First-principles data

Calculations on H at the Σ13 (431)[-111] symmetric tilt grain boundary in bcc Mo (one solute atom per 1.01 nm²) with DFT-r2SCAN (remark: this method missed its lab check) yield a solute trapping energy at the most stable trap site relative to an interstitial site in bulk Mo, negative if trapped of -0.78 eV.